Computed values

## Cs<sub>3</sub>CaInSn<sub>3</sub> (Pnma, No. 62)
r²SCAN results
net magnetic moment μ: 0.00 μ_B/atom